DFT results

r2SCAN+rVV10 with HSE06 band edges predicts that the point defect Fe_i in wurtzite CdS (at the chemical-potential limit giving the lowest formation energy, Δμ(Fe) = 0 eV (elemental reference)) (remark: a lower state may be missing; an unsure finite-size correction; not checked against measurements) has a formation energy with Fermi level at valence band top (charge +3) of -0.86 eV.
transition-state theory on HSE06-D3(BJ)//r2SCAN+rVV10 gives H2 adsorbed on amorphous HfO2 surface with OH groups at a density of 6.7 nm⁻², following the adsorption step Ru(DMBD)(CO)3 → Ru(DMBD)(CO)2* + CO (lateral cell area: 1.19 nm²) (remark: not checked against measurements; one patch of a glass that a learned potential made; the precursor's own reaction is doubtful) a log10 of the rate constant of molecular desorption in s⁻¹ (150 °C) of 12.9, a log10 of the rate constant of molecular desorption in s⁻¹ (250 °C) of 12.9, a log10 of the rate constant of molecular desorption in s⁻¹ (350 °C) of 12.9 and a log10 of the rate constant of molecular desorption in s⁻¹ (450 °C) of 12.9.
LDA gives Ca and Hf co-doped wurtzite AlN (12.5% and 12.5% of cation sites, respectively) (fully relaxed, single Al36Ca6Hf6N48 SQS) a longitudinal sound speed along c at open circuit of 7.79 km/s.
CCSD(T)//PBE0-D3(BJ) gives the gas-phase reaction Ag(hfac) + H2O → Ag(OH) + Hhfac (hfac: hexafluoroacetylacetonato) (remark: not checked against measurements) a reaction enthalpy at 298 K of 127.3 kJ/mol.
scalar-relativistic r2SCAN predicts that an isolated pair of neutral Mn and Zr atoms (lowest electronic state found, the interaction energy over the bare nuclei's repulsion) (remark: not checked against measurements) has a screening function (0.6 Å apart) of 0.0385, a screening function (0.7 Å apart) of 0.0256 and a screening function (0.8 Å apart) of 0.0163.
ωB97M-V//ωB97X-D3(BJ) gives the gas-phase dissociative electron attachment e⁻ + MoH2Cl2 → MoHCl2⁻ + H (remark: not checked against measurements) a thermochemical threshold energy at 0 K of 0.01 eV.
detailed balance with unit sticking on rev-vdW-DF2 predicts that Al(CH2CHCH2)(CH3)2 adsorbed on Al/Ni-terminated NiAl(110) (remark: this method missed its lab check on binding energies) has a log10 of the desorption rate constant in s⁻¹ (200 °C) of 4.5, a log10 of the desorption rate constant in s⁻¹ (300 °C) of 6.9 and a log10 of the desorption rate constant in s⁻¹ (400 °C) of 8.6.
r2SCAN gives interstitial hydrogen in amorphous indium gallium zinc oxide (In:Ga:Zn = 1:4:1) (averaged across samples, E_F at the CBM, relative to half the H2 energy) (remark: a learned potential made the glass; not checked against measurements) a formation energy at the most stable site (charge +1) of -0.87 eV and a formation energy at the most stable site (charge -1, counting only the hydride at -1) of 0.47 eV.
r2SCAN-D4/SMD//B3LYP-D4 with no outer waters predicts that the aqueous conversion of [Zn(C2H4NO2)(H2O)4]⁺ (octahedral, singlet, ligand bound by 1 amine N and 1 carboxyl O) to [Zn(C2H4NO2)(H2O)2]⁺ (tetrahedral, singlet, ligand bound by 1 amine N and 1 carboxyl O) (balanced by liquid water; ligand, in any protonation state: glycinate) (remark: not checked against measurements) has a standard Gibbs energy change at 25 °C of 24.6 kJ/mol.
r2SCAN predicts that Al_Ga-H complex near the a-SiO2/a-InGaZnO4 interface (z = 6.4 Å into amorphous InGaZnO4, with z = 0 at interface 1) (remark: one site in one model; this method missed its lab check) has a O-H bond length (charge state +1) of 1.030 Å, a harmonic O-H stretch wavenumber (charge state +1) of 2450 cm-1 and a harmonic O-D stretch wavenumber (charge state +1) of 1783 cm-1.
HSE06 gives N on Si's site with added H near the interface of pseudomorphic Si0.75Ge0.25 on Si(001) (distance from interface 1 into the Si: 3.7 Å) (remark: one site in one model; not checked against measurements) a binding energy (positive if bound) relative to interstitial H 6.8 Å into the Si (Fermi level at the VBM of Si0.75Ge0.25) of 1.63 eV, a binding energy (positive if bound) relative to interstitial H 6.8 Å into the Si (Fermi level at mid-gap of Si0.75Ge0.25) of 2.25 eV and a binding energy (positive if bound) relative to interstitial H 6.8 Å into the Si (Fermi level at the CBM of Si0.75Ge0.25) of 1.63 eV.
r2SCAN+rVV10 gives a single Ga adatom on substrate-free graphene with a Stone-Wales defect (adatom at its adsorption site, supercell with 72 sheet atoms) a work function (on the atom's side) of 3.95 eV.
r2SCAN with HSE06 band edges predicts that the point defect Mg_Ta in anosovite-type Ta3N5 (occupying 8f with 6 N neighbours averaging 2.09 Å, Mg at -1.96 eV and Ta at -1.68 eV relative to the elemental phases) (remark: not checked against measurements) has a formation energy with Fermi level at valence band top (charge +1) of 3.71 eV, a formation energy with Fermi level at valence band top (charge 0) of 4.63 eV, a formation energy with Fermi level at valence band top (charge -2) of 7.13 eV, a formation energy with Fermi level at valence band top (charge -3) of 7.72 eV and a formation energy with Fermi level in mid gap of 4.32 eV.
r2SCAN+rVV10 gives single Cr atom on a suspended 1T-PtSe2 monolayer containing a single Pt vacancy (relaxed adsorption geometry, approach from above, periodic sheet of 47 atoms) a highest filled level relative to the vacuum (on the atom's side) of -5.82 eV and a lowest empty level relative to the vacuum (on the atom's side) of -5.71 eV.
r2SCAN gives interfacial B in the Cu(111)/Si3N4(0001) coincidence interface (beta polymorph of Si3N4) (A = 0.50 nm² per solute, coincidence lattice of 9:1 surface meshes, azimuthal rotation 0°, Si3N4 strained by -0.3% and -0.3%) (remark: not checked against measurements; an idealized interface, with no sites tried inside the Si3N4; the fracture surfaces are metastable; may not be fully relaxed; the conductor would break within itself first) a free-surface segregation energy from an interstitial site in bulk Cu (negative if bound) (solute on the Cu fracture surface) of -0.99 eV.
DD-RSH-CAM predicts that Cl on Te's site in ZnTe (F-43m) (remark: this method missed its lab check) has a highest stable charge of 1 e and a lowest stable charge of -1 e.